Calculated properties

[DFT (PBE)] Na2NiTiO4 (space group P2/m), (100) biaxial strain, ε = +1.5%: net magnetic moment μ = 0.25 Bohr magnetons per atom
[GFN1-xTB (tight binding)] NbMoS4, 2D sheet, +3% in-plane uniaxial strain perpendicular to the shortest lattice vector: average DOS within approximately ±0.2 eV of the Fermi level = 0.885 states/eV per atom, strain energy per atom = 5.741 meV atom⁻¹, uniaxial membrane stress (negative in compression) = 1.827 N/m
[DFT (PBEsol)] Mo3SiO4 (space group Imm2): density = 7.252 g cm⁻³, mean nearest-neighbour distance = 2.150 Å, lattice constant a = 2.691 Å, length of lattice vector b = 13.54 Å, cell parameter along the c axis = 4.775 Å, mean first-shell distance ⟨R⟩ for the Mo site = 2.154 Å
[SCAN] Zr4CN3 (space group Cmmm), +2% uniaxial strain along [001]: average DOS within approximately ±0.2 eV of the Fermi level = 0.281 states/eV per atom
[DFT (r2SCAN)] Ba2HfPbO6 (space group P4/mmm), +2.4% [001] uniaxial strain: lattice constant a = 4.211 Å, cell parameter along the c axis = 8.647 Å, density = 8.191 g cm⁻³, mean nearest-neighbour distance = 2.277 Å, shortest center-to-vertex distance in the O coordination polyhedron = 2.096 Å, distance from O to its farthest first-shell neighbor = 2.228 Å
[DFT (PBE)] Sn3SSe2 (space group P-3m1): mean atomic volume = 26.7 Å³/atom
[HSE06@PBE] ordered Ga0.5Al0.5P0.375As0.625 (space group Pm), +1.6% [010] uniaxial strain: calculated bandgap = 1.68 eV
[DFT (r2SCAN)] HfSnO4 (space group Pmmn): mean atomic volume = 11.3 Å³/atom
[DFT (PBEsol)] Ru2CoNiSi8 (space group Cm), +2% [010] uniaxial strain: mean atomic volume = 13.7 Å³/atom
[DFT (PBEsol)] FePtPd2Ni4 (space group Pmm2): calculated bandgap = 0.00 eV
[DFT (PBEsol)] MnZnO2 (space group P3m1), (0001) biaxial strain, ε = -3%: net magnetic moment μ = 1.24 Bohr magnetons per atom
[LAK] copper iron tin sulfide (space group Fmm2): net magnetic moment μ = 0.00 Bohr magnetons per atom